Simulation summary

At the r²SCAN level, an O atom (bonded to 2 In and 2 Zn; 3.39 Å from the defect) at an O vacancy with one H 3.6 Å away (charge -1; as H on metal; the missing O was bonded to 1 In and 3 Zn; the metals nearest to the vacant site are In at 2.0 Å, Zn at 2.1 Å, In at 2.4 Å, In at 2.6 Å and Zn at 3.1 Å) in indium zinc oxide (amorphous, 1 In per 1 Zn) (remark: not checked against measurements; a learned potential made the glass; it may ionize in a larger cell; metals trap two of the electrons, and in HSE06 such forms are almost never as stable as charge +1; without the cell's charged background, about 0.2 eV higher per unit of positive charge; with the core hole its sign may differ) shows an initial-state O 1s binding-energy shift (relative to its element's mean in the defect-free film) of 0.31 eV and an initial-state O 1s binding-energy shift (relative to the same atom without the defect) of -0.11 eV. According to r²SCAN, an O atom (bonded to 2 In and 1 Ga; 3.26 Å from the defect) at an O vacancy (charge +2; the missing O was bonded to 3 In; nearest metals In at 2.2 Å, In at 2.5 Å, In at 3.1 Å, Ga at 3.5 Å and In at 3.5 Å) in amorphous In-Ga-Zn oxide (In:Ga:Zn = 3:1:1) (remark: not checked against measurements; a learned potential made the glass; without the cell's charged background, about 0.2 eV higher per unit of positive charge; with the core hole its sign may differ) has an initial-state O 1s binding-energy shift (relative to its element's mean in the defect-free film) of -0.10 eV and an initial-state O 1s binding-energy shift (relative to the same atom without the defect) of -0.06 eV. According to r²SCAN, an O atom (bonded to 3 Ga; to 1 In and 2 Ga without the defect; 1.74 Å from the defect) at interstitial H (charge -1; as a hydroxyl; nearest metals Ga at 2.4 Å, In at 2.7 Å, Ga at 2.8 Å, Ga at 3.1 Å and Ga at 3.2 Å) in amorphous In-Ga oxide (In:Ga = 1:2) (remark: not checked against measurements; a learned potential made the glass; metals trap two of the electrons, and in HSE06 such forms are almost never as stable as charge +1; includes a lasting rearrangement of the glass; without the cell's charged background, about 0.2 eV higher per unit of positive charge; with the core hole its sign may differ) has an initial-state O 1s binding-energy shift (relative to its element's mean in the defect-free film) of 0.19 eV and an initial-state O 1s binding-energy shift (relative to the same atom without the defect) of 0.58 eV. According to r²SCAN, an O atom (bonded to 3 Ga; 3.61 Å from the defect) at an O vacancy with one H 2.0 Å away (charge -1; as H on metal; the missing O was bonded to 3 Ga; the metals nearest to the vacant site are Ga at 1.2 Å, Ga at 1.5 Å, Ga at 2.9 Å, Ga at 3.3 Å and Ga at 3.5 Å) in gallium zinc oxide (amorphous, 5 Ga per 1 Zn) (remark: not checked against measurements; a learned potential made the glass; metals trap two of the electrons; includes a lasting rearrangement of the glass; without the cell's charged background, about 0.2 eV higher per unit of positive charge; with the core hole its sign may differ) has an initial-state O 1s binding-energy shift (relative to its element's mean in the defect-free film) of -0.31 eV and an initial-state O 1s binding-energy shift (relative to the same atom without the defect) of 0.17 eV. According to r²SCAN, an O atom (bonded to 2 In, 1 Ga and 1 Zn; 2.93 Å from the defect) at an O vacancy (charge +2; the missing O was bonded to 3 In; nearest metals In at 2.1 Å, In at 2.2 Å, In at 2.4 Å, Ga at 3.2 Å and In at 3.3 Å) in InGaZnO$_{4}$ in the amorphous phase (remark: not checked against measurements; a learned potential made the glass; without the cell's charged background, about 0.2 eV higher per unit of positive charge; with the core hole its sign may differ) has an initial-state O 1s binding-energy shift (relative to its element's mean in the defect-free film) of 0.21 eV and an initial-state O 1s binding-energy shift (relative to the same atom without the defect) of 0.20 eV. According to r²SCAN, an O atom (bonded to 3 Ga; 2.80 Å from the defect) at an O vacancy holding one H (charge -1; as H on metal; the missing O was bonded to 1 In and 2 Ga; nearest metals Ga at 1.4 Å, Ga at 1.6 Å, In at 2.4 Å, Ga at 2.9 Å and Ga at 3.4 Å) in amorphous In-Ga oxide (In:Ga = 1:5) (remark: not checked against measurements; a learned potential made the glass; metals trap two of the electrons, and in HSE06 such forms are almost never as stable as charge +1; without the cell's charged background, about 0.2 eV higher per unit of positive charge; with the core hole its sign may differ) has an initial-state O 1s binding-energy shift (relative to its element's mean in the defect-free film) of 0.57 eV and an initial-state O 1s binding-energy shift (relative to the same atom without the defect) of -0.10 eV. At the r²SCAN level, an O atom (bonded to 2 In and 1 Zn; 3.01 Å from the defect) at an O vacancy with one H 3.0 Å away (charge -1; as H on metal; the missing O was bonded to 1 In and 2 Zn; the metals nearest to the vacant site are In at 1.5 Å, Zn at 1.7 Å, Zn at 2.6 Å, Ga at 3.1 Å and Zn at 3.1 Å) in amorphous In-Ga-Zn oxide (In:Ga:Zn = 1:1:4) (remark: not checked against measurements; a learned potential made the glass; metals trap two of the electrons, and in HSE06 such forms are almost never as stable as charge +1; without the cell's charged background, about 0.2 eV higher per unit of positive charge; with the core hole its sign may differ) shows an initial-state O 1s binding-energy shift (relative to its element's mean in the defect-free film) of -0.08 eV and an initial-state O 1s binding-energy shift (relative to the same atom without the defect) of 0.17 eV. At the r²SCAN level, an O atom (bonded to 4 In; 3.16 Å from the defect) at an O vacancy holding two H (charge 0; as two H on metals; the missing O was bonded to 4 In; nearest metals In at 1.9 Å, In at 2.1 Å, In at 2.4 Å, In at 2.6 Å and In at 3.4 Å) in indium zinc oxide (amorphous, 2 In per 1 Zn) (remark: not checked against measurements; a learned potential made the glass; with the core hole its sign may differ) shows an initial-state O 1s binding-energy shift (relative to its element's mean in the defect-free film) of -0.10 eV and an initial-state O 1s binding-energy shift (relative to the same atom without the defect) of -0.02 eV. At the r²SCAN level, an O atom (bonded to 4 In; 3.38 Å from the defect) at an O vacancy (charge +2; the missing O was bonded to 4 In; nearest metals In at 2.1 Å, In at 2.3 Å, In at 2.6 Å, In at 2.7 Å and In at 3.3 Å) in In$_{2}$O$_{3}$ in the amorphous phase (remark: not checked against measurements; a learned potential made the glass; without the cell's charged background, about 0.2 eV higher per unit of positive charge; with the core hole its sign may differ) shows an initial-state O 1s binding-energy shift (relative to its element's mean in the defect-free film) of 0.26 eV and an initial-state O 1s binding-energy shift (relative to the same atom without the defect) of 0.29 eV. According to r²SCAN, an O atom (bonded to 3 Ga; 3.44 Å from the defect) at an O vacancy (charge 0; the missing O was bonded to 3 Ga; nearest metals Ga at 1.6 Å, Ga at 1.7 Å, Ga at 1.8 Å, Ga at 3.2 Å and Ga at 3.4 Å) in amorphous Ga2O3 (remark: not checked against measurements; a learned potential made the glass; with the core hole its sign may differ) has an initial-state O 1s binding-energy shift (relative to its element's mean in the defect-free film) of 0.48 eV and an initial-state O 1s binding-energy shift (relative to the same atom without the defect) of 0.03 eV. At the r²SCAN level, an O atom (bonded to 2 Ga and 1 Zn; 3.04 Å from the defect) at an O vacancy holding one H (charge +1; as H on metal; the missing O was bonded to 2 Ga and 1 Zn; nearest metals Ga at 1.8 Å, Zn at 2.1 Å, Ga at 2.7 Å, Ga at 3.6 Å and Ga at 3.6 Å) in amorphous Ga-Zn oxide (Ga:Zn = 2:1) (remark: not checked against measurements; a learned potential made the glass; without the cell's charged background, about 0.2 eV higher per unit of positive charge; with the core hole its sign may differ) shows an initial-state O 1s binding-energy shift (relative to its element's mean in the defect-free film) of 0.29 eV and an initial-state O 1s binding-energy shift (relative to the same atom without the defect) of 0.17 eV. At the r²SCAN level, an O atom (neighbours In at 2.00 Å (which has 5 O), In at 2.09 Å (5 O), In at 2.13 Å (6 O)) in indium gallium oxide (amorphous, 2 In per 1 Ga) (non-defective cell, melt-quench realization 7) (remark: not checked against measurements; a learned potential made the glass) shows an initial-state O 1s binding-energy shift (relative to its element's mean in the defect-free film) of -0.58 eV. According to r²SCAN, an O atom (bonded to 1 Ga and 2 Zn; 2.58 Å from the defect) at an O vacancy holding one H (charge -1; as H on metal; the missing O was bonded to 1 In and 3 Zn; nearest metals Zn at 1.7 Å, In at 1.8 Å, Zn at 2.2 Å, Zn at 2.5 Å and Zn at 3.5 Å) in amorphous In-Ga-Zn oxide (In:Ga:Zn = 1:1:2) (remark: not checked against measurements; a learned potential made the glass; it may ionize in a larger cell; metals trap two of the electrons, and in HSE06 such forms are almost never as stable as charge +1; without the cell's charged background, about 0.2 eV higher per unit of positive charge; with the core hole its sign may differ) has an initial-state O 1s binding-energy shift (relative to its element's mean in the defect-free film) of -0.49 eV and an initial-state O 1s binding-energy shift (relative to the same atom without the defect) of -0.14 eV. According to r²SCAN, an O atom (bonded to 1 In and 2 Ga; 2.35 Å from the defect) at interstitial H (charge -1; as H on metal; nearest metals Ga at 1.6 Å, Ga at 2.3 Å, Ga at 2.5 Å, Ga at 2.7 Å and Ga at 3.0 Å) in amorphous In-Ga-Zn oxide (In:Ga:Zn = 2:3:1) (remark: not checked against measurements; a learned potential made the glass; usually not the lowest form at this charge; without the cell's charged background, about 0.2 eV higher per unit of positive charge; with the core hole its sign may differ) has an initial-state O 1s binding-energy shift (relative to its element's mean in the defect-free film) of 0.11 eV and an initial-state O 1s binding-energy shift (relative to the same atom without the defect) of -0.14 eV. According to r²SCAN, an O atom (bonded to 4 Zn; 3.64 Å from the defect) at an O vacancy holding one H (charge +1; as H on metal; the missing O was bonded to 4 Zn; nearest metals Zn at 1.7 Å, Zn at 1.9 Å, Zn at 2.1 Å, Zn at 2.4 Å and Zn at 3.4 Å) in gallium zinc oxide (amorphous, 1 Ga per 2 Zn) (remark: not checked against measurements; a learned potential made the glass; without the cell's charged background, about 0.2 eV higher per unit of positive charge; with the core hole its sign may differ) has an initial-state O 1s binding-energy shift (relative to its element's mean in the defect-free film) of 0.70 eV and an initial-state O 1s binding-energy shift (relative to the same atom without the defect) of 0.18 eV. At the r²SCAN level, an O atom (bonded to 2 Ga and 1 Zn; 2.44 Å from the defect) at an O vacancy (charge 0; the missing O was bonded to 3 Ga; nearest metals Ga at 1.6 Å, Ga at 2.5 Å, Zn at 2.6 Å, Ga at 2.6 Å and Ga at 3.3 Å) in amorphous In-Ga-Zn oxide (In:Ga:Zn = 1:3:2) (remark: not checked against measurements; a learned potential made the glass; with the core hole its sign may differ) shows an initial-state O 1s binding-energy shift (relative to its element's mean in the defect-free film) of 0.00 eV and an initial-state O 1s binding-energy shift (relative to the same atom without the defect) of -0.13 eV.